Computed values

Co3MnSe4 (space group I-42m) by r2SCAN+rVV10 -> total magnetic moment per atom 0.25 μ_B/atom